Calculated properties

When monoclinic CuPd8Ni2 in C2/m is calculated with r2SCAN meta-GGA, the Fermi-level density of states is 0.72 per eV per atom. When cubic PtMg3Ba in Pm-3m is calculated with r2SCAN meta-GGA, the mean Bader atomic volume of barium is 33.3 Å^3, the mean Bader atomic volume of magnesium is 12.0 Å^3 and the mean Bader atomic volume of platinum is 67.3 Å^3. When orthorhombic Au2PtCa5 in Pbam is calculated with r2SCAN meta-GGA, the small-sphere absorption in water over the 400–700 nm range is 48 μm²/μm³ and the small-sphere absorption in water over the 700–1350 nm range is 5.7 μm²/μm³. When Y5Co2Te in I4/mcm is calculated with r2SCAN meta-GGA, the magnetization M is 0.00 μ_B/atom. We ran r2SCAN meta-GGA on Rb2NaIrO6 in Fm-3m and found that its max. NQR freq. (O) is 0.698 MHz. When rhombohedral Zn4MgSc2Ca in R-3m is calculated with r2SCAN meta-GGA, the per-atom electron population of the occupied Sc(3d) states is 2.3, the Sc 3d-band center vs. EF (occupied states) is -1.48 eV, the per-atom electron population of the occupied Zn(3d) states is 10 and the Zn 3d-band center vs. EF (occupied states) is -7.33 eV. We ran r2SCAN meta-GGA on orthorhombic InPt2La4 in Pbam and found that its volume magnetization μ0M is 0.049 T and its spin polarization ratio at the Fermi level is 5 %. When KNa4BiO5 in C2/m is calculated with r²SCAN shifted to the HSE06 gap, the static index of refraction (electronic only) is 1.83, the high-frequency dielectric constant is 3.37, the refractive index at 589 nm is 1.96, the long-wavelength birefringence is 0.047, the double refraction for 589 nm light is 0.049 and the E_onset (direct absorption, α = 1/μm) is 2.55 eV. When tetragonal Al3Zn4MgCa2 in P-4m2 is calculated with r2SCAN meta-GGA, the wavelength of the dip in R(λ) is 620 nm and the reflectance at the dip is 53 %. We ran r2SCAN meta-GGA on Hf3Co2RhGa3 in P-62m and found that its logarithmic derivative of the magnetic moment with respect to volume is 3.03 and its bulk modulus −V(∂P/∂V) is 154 GPa. We ran r2SCAN meta-GGA on rhombohedral Al7Ag2Mg3 in R-3m and found that its CIE L* is 91, its CIELAB red-green coordinate a* is -1, its CIE b* is -1 and its chroma in the CIE L*a*b* colour space is 1. When monoclinic Cr2GaNa3O6 in C2/m is calculated with HSE06 hybrid DFT, the computed energy gap is 5.27 eV. We ran r²SCAN+rVV10 on Ba3Al2Te6 in C2/c and found that its V/N is 36.9 Å³ per atom. We ran r²SCAN shifted to the HSE06 gap on hexagonal PuKO2 in P63/mmc and found that its computed excess of the optical onset over the energy gap is 0.09 eV, its E_onset (direct absorption, α = 10/μm) is 2.08 eV, its direct absorption coefficient at 589 nm is 13 per μm and its photovoltaic efficiency limit of a 0.5 μm film from direct optical transitions is 27.8 %. We ran r2SCAN meta-GGA on hexagonal Zr6BBi2 in P-62m and found that its Re εr at 633 nm wavelength is 2.9 and its imaginary dielectric function ε2(633 nm) is 21. We ran r²SCAN shifted to the HSE06 gap on triclinic RbPuO6Se in P1 and found that its static index of refraction (electronic only) is 1.85, its high-frequency dielectric constant is 3.44, its refractive index at 589 nm is 1.94, its long-wavelength birefringence is 0.259, its double refraction for 589 nm light is 0.331 and its Abbe number Vd is 11.